Computed values

With GGA-PBEsol, we obtain for zinc-blende GaN (No. 216) ((001) in-plane biaxial strain of +0.8%) a ΔE vs. the undeformed cell of 1.101 meV/atom and a direction-averaged in-plane stress σ_ip (positive for tension) of 2.016 GPa.
With GGA-PBEsol, we obtain for cubic Co3N4 (No. 216) (at the lattice parameters of Co3O4) (remark: doubtful) a DOS within ~0.4 eV of E_F of 0.828 states/eV per atom.